Relaxed structures from a DFT study of interstitial Ag at the Lomer edge dislocation in Ge (Fd-3m)

They can include metastable forms and reference structures, such as a clean host or a free molecule. Learned potentials proposed many of the starting structures, and made any amorphous part.

The defect in the dipole's cell (AgGe560, charge +1), relaxed in r2SCAN:
561
Lattice="19.962 -20.1924 -2.0262 19.9653 20.1924 1.9898 0 0 16.0607" pbc="T T T"
Ge 30.609 -4.803 -0.062
Ge 20.06 -18.032 -0.016
Ge 22.162 -16.587 -0.02
Ge 18.189 -16.538 -0.014
Ge 20.49 -12.269 -0.017
Ge 24.5 -12.27 -0.023
Ge 16.585 -12.213 -0.012
Ge 12.657 -12.087 -0.009
Ge 10.644 -10.765 -0.007
Ge 14.661 -10.765 -0.012
Ge 18.558 -10.794 -0.015
Ge 22.498 -10.819 -0.021
Ge 26.568 -10.846 -0.026
Ge 8.648 -6.775 -0.006
Ge 12.64 -6.774 -0.01
Ge 16.514 -6.611 -0.012
Ge 20.385 -6.494 -0.019
Ge 24.413 -6.459 -0.026
Ge 28.547 -6.319 -0.032
Ge 32.671 -6.319 -0.035
Ge 10.643 -5.475 -0.008
Ge 6.785 -5.266 -0.006
Ge 14.503 -5.266 -0.01
Ge 18.347 -5.058 -0.016
Ge 22.324 -5.035 -0.021
Ge 26.386 -4.967 -0.038
Ge 34.83 -4.967 -0.044
Ge 9.4 -1.313 -0.008
Ge 11.889 -1.313 -0.009
Ge 5.646 -0.822 -0.003
Ge 15.642 -0.821 -0.015
Ge 1.626 -0.746 -0.002
Ge 19.663 -0.746 -0.018
Ge 23.684 -0.696 -0.024
Ge 37.535 -0.694 -0.039
Ge 27.719 -0.526 -0.042
Ge 33.498 -0.527 -0.049
Ag 30.603 -0.857 1.096
Ge 19.698 -19.44 1.991
Ge 22.339 -15.154 1.989
Ge 18.363 -15.125 1.995
Ge 20.4 -13.694 1.991
Ge 24.428 -13.736 1.985
Ge 16.522 -13.58 1.998
Ge 10.644 -9.429 2
Ge 14.659 -9.426 1.997
Ge 18.555 -9.4 1.994
Ge 22.495 -9.369 1.987
Ge 26.565 -9.343 1.983
Ge 30.608 -9.335 1.98
Ge 8.632 -8.105 2.002
Ge 12.655 -8.104 1.998
Ge 16.583 -7.981 1.995
Ge 20.483 -7.92 1.99
Ge 24.495 -7.92 1.985
Ge 28.581 -7.829 1.98
Ge 10.644 -4.175 2
Ge 6.874 -3.907 2.002
Ge 14.416 -3.907 1.998
Ge 18.159 -3.643 1.992
Ge 22.13 -3.605 1.989
Ge 26.206 -3.527 1.977
Ge 35.012 -3.525 1.971
Ge 30.61 -3.327 1.972
Ge 8.873 -2.599 2
Ge 12.415 -2.601 1.999
Ge 5.2 -2.219 2.004
Ge 16.088 -2.218 1.994
Ge 20.03 -2.152 1.991
Ge 24.035 -2.106 1.987
Ge 37.181 -2.105 1.972
Ge 28.116 -1.942 1.983
Ge 33.097 -1.943 1.976
Ge 8.279 1.972 2.002
Ge 13.011 1.972 1.996
Ge 4.114 2.114 2.006
Ge 17.176 2.115 1.992
Ge 21.193 2.16 1.989
Ge 25.131 2.236 1.994
Ge 36.086 2.237 1.983
Ge 28.829 2.621 2.007
Ge 32.389 2.618 2.006
Ge 10.644 3.242 1.999
Ge 6.309 3.498 2.002
Ge 14.979 3.498 1.996
Ge 19.089 3.605 1.992
Ge 23.063 3.654 1.991
Ge 26.818 3.913 1.987
Ge 34.398 3.913 1.984
Ge 30.609 4.183 1.988
Ge 8.62 7.829 2
Ge 12.671 7.829 1.997
Ge 16.753 7.922 1.994
Ge 20.764 7.924 1.99
Ge 24.668 7.98 1.985
Ge 28.597 8.104 1.985
Ge 10.645 9.337 1.997
Ge 14.684 9.346 1.995
Ge 18.754 9.372 1.992
Ge 22.695 9.399 1.986
Ge 26.592 9.425 1.985
Ge 24.741 13.581 1.985
Ge 16.842 13.733 1.991
Ge 20.869 13.698 1.99
Ge 22.906 15.134 1.988
Ge 18.929 15.158 1.99
Ge 20.055 -18.033 3.999
Ge 22.159 -16.589 3.995
Ge 18.182 -16.543 4.001
Ge 20.49 -12.269 3.999
Ge 24.5 -12.269 3.993
Ge 16.586 -12.21 4.005
Ge 12.657 -12.087 4.008
Ge 10.644 -10.765 4.008
Ge 14.661 -10.765 4.005
Ge 18.558 -10.793 4.002
Ge 22.498 -10.819 3.995
Ge 26.568 -10.846 3.991
Ge 8.648 -6.776 4.01
Ge 12.64 -6.774 4.006
Ge 16.513 -6.612 4.004
Ge 20.385 -6.495 3.998
Ge 24.415 -6.456 3.994
Ge 28.548 -6.308 3.987
Ge 32.67 -6.308 3.984
Ge 10.643 -5.476 4.008
Ge 6.785 -5.267 4.009
Ge 14.503 -5.267 4.006
Ge 18.347 -5.059 4
Ge 22.323 -5.036 3.998
Ge 26.386 -4.961 3.999
Ge 34.83 -4.961 3.992
Ge 30.608 -4.778 4.042
Ge 9.399 -1.312 4.007
Ge 11.89 -1.312 4.007
Ge 5.643 -0.822 4.013
Ge 15.645 -0.821 4.001
Ge 1.617 -0.746 4.015
Ge 19.672 -0.746 3.999
Ge 23.706 -0.692 3.999
Ge 37.512 -0.691 3.984
Ge 27.79 -0.538 4.006
Ge 33.428 -0.538 3.998
Ge 7.869 0.556 4.01
Ge 13.419 0.557 4.003
Ge 3.769 0.696 4.014
Ge 17.518 0.698 3.999
Ge 21.553 0.752 3.996
Ge 25.57 0.837 4
Ge 35.648 0.837 3.988
Ge 29.359 1.302 3.989
Ge 31.859 1.301 3.988
Ge 10.645 4.778 4.006
Ge 6.438 4.96 4.01
Ge 14.852 4.96 4.003
Ge 18.915 5.038 4
Ge 22.89 5.067 3.999
Ge 26.743 5.27 3.997
Ge 34.475 5.27 3.993
Ge 30.61 5.483 3.996
Ge 8.595 6.311 4.008
Ge 12.694 6.311 4.005
Ge 16.823 6.456 4.002
Ge 20.853 6.499 3.999
Ge 24.731 6.612 3.995
Ge 28.609 6.775 3.993
Ge 32.61 6.776 3.99
Ge 14.689 10.849 4.004
Ge 18.759 10.823 4
Ge 22.698 10.793 3.994
Ge 26.594 10.764 3.993
Ge 24.67 12.211 3.993
Ge 16.758 12.272 4.002
Ge 20.769 12.272 3.997
Ge 12.672 12.364 4.004
Ge 23.095 16.549 3.997
Ge 19.124 16.588 4
Ge 21.223 18.04 3.996
Ge 19.692 -19.443 6.006
Ge 22.337 -15.155 6.003
Ge 18.36 -15.128 6.009
Ge 20.398 -13.696 6.005
Ge 24.427 -13.736 6
Ge 16.518 -13.584 6.01
Ge 10.644 -9.43 6.016
Ge 14.659 -9.427 6.013
Ge 18.554 -9.401 6.011
Ge 22.495 -9.369 6.003
Ge 26.567 -9.341 5.997
Ge 30.608 -9.332 5.995
Ge 8.632 -8.105 6.018
Ge 12.655 -8.104 6.014
Ge 16.583 -7.981 6.012
Ge 20.483 -7.921 6.007
Ge 24.495 -7.92 6.002
Ge 28.581 -7.824 5.999
Ge 10.644 -4.175 6.015
Ge 6.873 -3.906 6.016
Ge 14.417 -3.906 6.013
Ge 18.164 -3.641 6.007
Ge 22.143 -3.601 6.004
Ge 26.255 -3.492 6
Ge 34.963 -3.492 5.994
Ge 30.61 -3.208 6.015
Ge 8.873 -2.599 6.015
Ge 12.416 -2.601 6.014
Ge 5.197 -2.219 6.02
Ge 16.092 -2.218 6.009
Ge 20.038 -2.153 6.006
Ge 24.056 -2.11 6.004
Ge 37.16 -2.109 5.989
Ge 28.222 -1.964 6.003
Ge 32.996 -1.964 5.996
Ge 8.277 1.972 6.018
Ge 13.012 1.972 6.011
Ge 4.112 2.114 6.022
Ge 17.178 2.114 6.007
Ge 21.198 2.159 6.005
Ge 25.141 2.228 6.008
Ge 36.076 2.23 5.997
Ge 28.836 2.598 6
Ge 32.382 2.596 5.999
Ge 10.643 3.242 6.014
Ge 6.307 3.498 6.018
Ge 14.981 3.498 6.011
Ge 19.093 3.604 6.007
Ge 23.07 3.649 6.006
Ge 26.83 3.901 5.999
Ge 34.386 3.902 5.995
Ge 30.609 4.17 5.995
Ge 8.62 7.83 6.015
Ge 12.671 7.83 6.013
Ge 16.753 7.923 6.01
Ge 20.764 7.924 6.006
Ge 24.667 7.982 6.002
Ge 28.597 8.104 6.001
Ge 10.645 9.337 6.015
Ge 14.683 9.346 6.012
Ge 18.754 9.373 6.009
Ge 22.694 9.401 6.003
Ge 26.592 9.426 6.001
Ge 24.741 13.581 6.001
Ge 16.841 13.736 6.011
Ge 20.869 13.698 6.006
Ge 22.906 15.133 6.004
Ge 18.93 15.158 6.008
Ge 20.055 -18.034 8.012
Ge 22.158 -16.589 8.01
Ge 18.178 -16.547 8.013
Ge 20.49 -12.268 8.012
Ge 24.501 -12.268 8.007
Ge 16.582 -12.216 8.02
Ge 12.656 -12.092 8.021
Ge 10.644 -10.767 8.024
Ge 14.659 -10.768 8.02
Ge 18.555 -10.797 8.018
Ge 22.498 -10.819 8.009
Ge 26.569 -10.844 8.006
Ge 8.648 -6.774 8.024
Ge 12.64 -6.773 8.021
Ge 16.514 -6.61 8.019
Ge 20.387 -6.493 8.013
Ge 24.42 -6.451 8.007
Ge 28.554 -6.301 8.004
Ge 32.663 -6.301 8.002
Ge 10.643 -5.475 8.022
Ge 6.785 -5.266 8.024
Ge 14.504 -5.266 8.02
Ge 18.349 -5.058 8.015
Ge 22.327 -5.034 8.011
Ge 26.392 -4.956 8.006
Ge 34.824 -4.957 8
Ge 30.608 -4.77 8.008
Ge 9.399 -1.312 8.022
Ge 11.89 -1.312 8.022
Ge 5.641 -0.822 8.027
Ge 15.647 -0.821 8.016
Ge 1.613 -0.746 8.029
Ge 19.677 -0.746 8.014
Ge 23.715 -0.692 8.011
Ge 37.503 -0.691 7.997
Ge 27.818 -0.55 8.011
Ge 33.401 -0.549 8.004
Ge 7.868 0.556 8.025
Ge 13.42 0.556 8.018
Ge 3.767 0.695 8.029
Ge 17.521 0.697 8.014
Ge 21.559 0.75 8.011
Ge 25.589 0.825 8.01
Ge 35.629 0.826 7.998
Ge 29.363 1.307 8.003
Ge 31.855 1.306 8.003
Ge 10.645 4.778 8.022
Ge 6.438 4.96 8.025
Ge 14.852 4.96 8.018
Ge 18.916 5.038 8.014
Ge 22.893 5.063 8.012
Ge 26.747 5.265 8.007
Ge 34.471 5.265 8.003
Ge 30.61 5.473 8.004
Ge 8.594 6.311 8.023
Ge 12.695 6.311 8.02
Ge 16.824 6.456 8.017
Ge 20.855 6.497 8.014
Ge 24.734 6.609 8.007
Ge 28.611 6.77 8.006
Ge 32.607 6.771 8.003
Ge 18.759 10.823 8.016
Ge 22.699 10.793 8.011
Ge 26.595 10.764 8.009
Ge 14.687 10.851 8.018
Ge 24.671 12.211 8.009
Ge 16.758 12.272 8.019
Ge 20.77 12.272 8.014
Ge 12.672 12.368 8.023
Ge 19.112 16.592 8.015
Ge 23.09 16.551 8.012
Ge 21.215 18.039 8.012
Ge 19.695 -19.441 10.02
Ge 22.338 -15.155 10.017
Ge 18.363 -15.125 10.017
Ge 20.399 -13.694 10.017
Ge 24.427 -13.736 10.014
Ge 16.516 -13.587 10.029
Ge 10.644 -9.429 10.03
Ge 14.659 -9.427 10.026
Ge 18.555 -9.4 10.024
Ge 22.496 -9.367 10.017
Ge 26.568 -9.339 10.013
Ge 30.608 -9.33 10.01
Ge 8.632 -8.105 10.031
Ge 12.655 -8.104 10.028
Ge 16.583 -7.981 10.025
Ge 20.483 -7.92 10.02
Ge 24.497 -7.917 10.015
Ge 28.582 -7.821 10.012
Ge 10.644 -4.174 10.03
Ge 6.872 -3.906 10.031
Ge 14.417 -3.905 10.028
Ge 18.165 -3.641 10.022
Ge 22.145 -3.6 10.018
Ge 26.258 -3.494 10.012
Ge 34.96 -3.494 10.006
Ge 30.61 -3.229 10.013
Ge 8.873 -2.599 10.03
Ge 12.416 -2.6 10.029
Ge 5.196 -2.219 10.035
Ge 16.092 -2.218 10.024
Ge 20.04 -2.154 10.021
Ge 24.059 -2.111 10.017
Ge 37.157 -2.11 10.002
Ge 28.229 -1.971 10.013
Ge 32.988 -1.971 10.006
Ge 8.277 1.972 10.032
Ge 13.012 1.972 10.025
Ge 4.111 2.113 10.036
Ge 17.179 2.114 10.021
Ge 21.199 2.158 10.018
Ge 25.147 2.224 10.015
Ge 36.071 2.225 10.004
Ge 28.834 2.602 10.005
Ge 32.384 2.6 10.004
Ge 10.644 3.242 10.029
Ge 6.307 3.498 10.032
Ge 14.981 3.497 10.025
Ge 19.093 3.604 10.021
Ge 23.074 3.645 10.018
Ge 26.829 3.903 10.014
Ge 34.387 3.903 10.011
Ge 30.609 4.17 10.011
Ge 8.621 7.831 10.03
Ge 12.671 7.831 10.028
Ge 16.753 7.924 10.024
Ge 20.764 7.925 10.019
Ge 24.671 7.977 10.017
Ge 28.598 8.099 10.015
Ge 10.645 9.339 10.03
Ge 14.683 9.348 10.027
Ge 18.754 9.373 10.023
Ge 22.697 9.397 10.018
Ge 26.594 9.423 10.016
Ge 24.74 13.582 10.016
Ge 16.835 13.741 10.025
Ge 20.866 13.7 10.021
Ge 22.904 15.134 10.019
Ge 18.926 15.159 10.022
Ge 20.06 -18.032 12.026
Ge 22.162 -16.588 12.025
Ge 18.19 -16.536 12.024
Ge 20.489 -12.27 12.027
Ge 24.5 -12.27 12.021
Ge 16.585 -12.212 12.033
Ge 12.657 -12.088 12.036
Ge 10.644 -10.765 12.038
Ge 14.66 -10.766 12.034
Ge 18.558 -10.794 12.031
Ge 22.498 -10.82 12.023
Ge 26.568 -10.847 12.018
Ge 8.648 -6.775 12.039
Ge 12.64 -6.774 12.036
Ge 16.514 -6.611 12.033
Ge 20.387 -6.494 12.027
Ge 24.419 -6.451 12.022
Ge 28.555 -6.3 12.021
Ge 32.663 -6.301 12.018
Ge 10.643 -5.475 12.037
Ge 6.785 -5.267 12.039
Ge 14.504 -5.267 12.035
Ge 18.348 -5.058 12.029
Ge 22.326 -5.035 12.025
Ge 26.392 -4.956 12.02
Ge 34.824 -4.956 12.013
Ge 30.608 -4.765 12.02
Ge 9.399 -1.312 12.037
Ge 11.89 -1.312 12.037
Ge 5.642 -0.822 12.042
Ge 15.646 -0.821 12.031
Ge 1.615 -0.746 12.044
Ge 19.675 -0.746 12.028
Ge 23.711 -0.693 12.023
Ge 37.507 -0.691 12.008
Ge 27.81 -0.554 12.017
Ge 33.409 -0.554 12.011
Ge 7.868 0.556 12.04
Ge 13.419 0.556 12.033
Ge 3.768 0.696 12.044
Ge 17.52 0.697 12.029
Ge 21.557 0.751 12.025
Ge 25.584 0.826 12.021
Ge 35.635 0.827 12.01
Ge 29.363 1.295 12
Ge 31.854 1.294 11.999
Ge 10.645 4.778 12.036
Ge 6.438 4.96 12.04
Ge 14.852 4.96 12.032
Ge 18.915 5.038 12.028
Ge 22.89 5.066 12.021
Ge 26.75 5.26 12.025
Ge 34.468 5.259 12.022
Ge 30.61 5.473 12.017
Ge 8.595 6.311 12.037
Ge 12.695 6.311 12.034
Ge 16.824 6.455 12.031
Ge 20.854 6.499 12.026
Ge 24.736 6.606 12.026
Ge 28.611 6.769 12.024
Ge 32.608 6.771 12.021
Ge 18.758 10.824 12.03
Ge 22.698 10.793 12.024
Ge 26.595 10.764 12.023
Ge 14.686 10.853 12.034
Ge 24.67 12.211 12.023
Ge 16.756 12.275 12.032
Ge 20.769 12.272 12.027
Ge 12.671 12.371 12.035
Ge 19.11 16.593 12.029
Ge 23.09 16.551 12.027
Ge 21.214 18.038 12.026
Ge 19.712 -19.439 14.036
Ge 22.339 -15.155 14.033
Ge 18.363 -15.126 14.037
Ge 20.399 -13.694 14.034
Ge 24.428 -13.736 14.03
Ge 16.52 -13.583 14.04
Ge 10.644 -9.429 14.046
Ge 14.659 -9.426 14.042
Ge 18.555 -9.4 14.039
Ge 22.494 -9.37 14.03
Ge 26.565 -9.345 14.026
Ge 30.608 -9.335 14.023
Ge 8.632 -8.105 14.047
Ge 12.655 -8.104 14.043
Ge 16.584 -7.981 14.04
Ge 20.483 -7.921 14.035
Ge 24.494 -7.922 14.026
Ge 28.578 -7.831 14.02
Ge 10.644 -4.175 14.045
Ge 6.873 -3.906 14.046
Ge 14.417 -3.906 14.043
Ge 18.162 -3.642 14.036
Ge 22.138 -3.602 14.032
Ge 26.248 -3.492 14.025
Ge 34.971 -3.492 14.019
Ge 30.609 -3.216 14.033
Ge 8.873 -2.599 14.045
Ge 12.416 -2.601 14.044
Ge 5.198 -2.219 14.05
Ge 16.09 -2.218 14.039
Ge 20.035 -2.153 14.036
Ge 24.049 -2.109 14.03
Ge 37.167 -2.108 14.016
Ge 28.211 -1.96 14.031
Ge 33.005 -1.961 14.024
Ge 8.279 1.972 14.047
Ge 13.011 1.972 14.041
Ge 17.176 2.115 14.036
Ge 21.194 2.16 14.031
Ge 25.127 2.234 14.017
Ge 36.091 2.235 14.007
Ge 28.846 2.599 13.995
Ge 32.373 2.596 13.995
Ge 10.644 3.242 14.044
Ge 6.309 3.498 14.047
Ge 14.98 3.498 14.04
Ge 19.09 3.605 14.036
Ge 23.062 3.656 14.029
Ge 26.829 3.895 14.037
Ge 34.388 3.895 14.034
Ge 30.61 4.177 14.033
Ge 8.62 7.829 14.044
Ge 12.671 7.829 14.042
Ge 16.754 7.922 14.038
Ge 20.765 7.923 14.034
Ge 24.668 7.981 14.03
Ge 28.598 8.103 14.029
Ge 10.645 9.337 14.042
Ge 14.684 9.345 14.039
Ge 18.755 9.371 14.037
Ge 22.695 9.399 14.032
Ge 26.593 9.425 14.03
Ge 24.74 13.581 14.03
Ge 16.836 13.74 14.039
Ge 20.867 13.699 14.035
Ge 22.904 15.133 14.033
Ge 18.927 15.158 14.036
Ge 4.114 2.114 14.051
Ge 13.417 0.557 16.048
Ge 17.513 0.698 16.044
Ge 21.541 0.753 16.041
Ge 25.52 0.858 16.033
Ge 35.697 0.858 16.022
Ge 14.852 4.96 16.048
Ge 18.915 5.038 16.044
Ge 22.891 5.065 16.041
Ge 26.746 5.268 16.037
Ge 34.472 5.267 16.034
Ge 30.61 5.48 16.039
Ge 12.694 6.311 16.05
Ge 16.824 6.456 16.047
Ge 20.853 6.498 16.043
Ge 24.732 6.61 16.037
Ge 28.61 6.774 16.037
Ge 32.608 6.775 16.034
Ge 14.69 10.847 16.046
Ge 18.76 10.821 16.044
Ge 22.699 10.793 16.039
Ge 26.594 10.765 16.038
Ge 24.67 12.212 16.038
Ge 16.759 12.27 16.044
Ge 20.77 12.272 16.042
Ge 12.675 12.361 16.043
Ge 19.116 16.591 16.044
Ge 23.092 16.55 16.041
Ge 21.218 18.039 16.041
Ge 7.871 0.556 16.055
Ge 3.775 0.697 16.059
Ge 29.311 1.335 16.053
Ge 31.906 1.332 16.053
Ge 10.645 4.778 16.052
Ge 6.438 4.96 16.055
Ge 8.595 6.311 16.052
